DFT results

formula & system & functional & remark & spin-up minus spin-down s-electron count in the atomic PAW sphere [electrons] & p-projected spin density integrated over the atomic PAW sphere [electrons] \\
\hline
am-InGaZnO$_4$ & O atom (neighbours Ga at 1.87 Å (which has 4 O), Zn at 1.97 Å (4 O), Zn at 2.18 Å (3 O), In at 2.18 Å (4 O); 2.68 Å from the defect) at an O vacancy holding one H (charge 0; as H on metal; the missing O was bonded to 1 In and 3 Zn; nearest metals Zn at 1.7 Å, Zn at 1.9 Å, Zn at 2.6 Å, In at 2.7 Å and Ga at 3.2 Å) & LAK on r2SCAN geometries & a learned potential made the glass; this form is never the stable one in HSE06 & 0.007 & 0.061 \\